Computed values

cubic perovskite strontium titanate
functional: GGA-PBE
mean electronic dielectric constant ε_∞: 6.337
mean long-wavelength refractive index: 2.517
linear birefringence (e-ray index minus o-ray index): 0.000
experiment: electronic permittivity = 6.1 (from refractive index squared), refractive index = 2.409 (cubic, at 589 nm, synthetic); SrTiO3 (phase not stated): size of the birefringence = 0.001 (single crystal, 99% 18O-substituted, ferroelectric, approximate low-temperature maximum, zero field, rotating analyzer)

ordered Sn0.25Si0.75O2 (C2)
functional: r²SCAN
mean electronic dielectric constant ε_∞: 2.428
mean long-wavelength refractive index: 1.558

ordered Ta0.75Nb0.25NO (Cm)
functional: GGA-PBE
mean electronic dielectric constant ε_∞: 7.859
mean long-wavelength refractive index: 2.804

TiGeSi2O8 (C2)
functional: r2SCAN+D3(BJ)-ATM
mean electronic dielectric constant ε_∞: 2.567
mean long-wavelength refractive index: 1.602

TiSiO4 (F-43m)
functional: AM05
mean electronic dielectric constant ε_∞: 2.599
mean long-wavelength refractive index: 1.612
linear birefringence (e-ray index minus o-ray index): 0.000

CsCl-type potassium bromide
functional: GGA-PBE
mean electronic dielectric constant ε_∞: 2.818
mean long-wavelength refractive index: 1.679
linear birefringence (e-ray index minus o-ray index): 0.000
experiment: KBr (Fm-3m): electronic permittivity = 2.43, refractive index = 1.52 (at 10000 nm)

ordered Cd0.5Zn0.5Sn0.5Ge0.5O3 (R3)
functional: GGA-PBE
mean electronic dielectric constant ε_∞: 4.843
mean long-wavelength refractive index: 2.201

ordered Na0.5Li0.5YS2 (C2/m)
functional: GGA-PBEsol
mean electronic dielectric constant ε_∞: 5.730
mean long-wavelength refractive index: 2.394

C6LiNa5 (Imm2)
functional: GGA-PBEsol
mean electronic dielectric constant ε_∞: 2.744
mean long-wavelength refractive index: 1.657

MgZnSiO4 (Imma)
functional: GGA-PBE
mean electronic dielectric constant ε_∞: 3.512
mean long-wavelength refractive index: 1.874

paraelectric cesium dihydrogen phosphate
functional: r2SCAN+D3(BJ)
mean electronic dielectric constant ε_∞: 2.337
mean long-wavelength refractive index: 1.529
experiment: refractive index = 1.508 (at 589 nm, least principal value, optical microscopy)

Cs3CuS (P6_3/mmc)
functional: GGA-PBEsol
mean electronic dielectric constant ε_∞: 4.296

Na4Br3Cl (Pm-3m)
functional: GGA-PBEsol
mean electronic dielectric constant ε_∞: 2.845
mean long-wavelength refractive index: 1.687
linear birefringence (e-ray index minus o-ray index): 0.000

HfO6PbSrTi (I-4)
functional: DFT-LDA
mean electronic dielectric constant ε_∞: 6.352

CoNbPb (F-43m)
functional: DFT-LDA
remark: doubtful
mean electronic dielectric constant ε_∞: 25.70

ordered Sc0.8In0.2N (Immm)
functional: GGA-PBEsol
remark: doubtful
mean electronic dielectric constant ε_∞: 10.45
mean long-wavelength refractive index: 3.233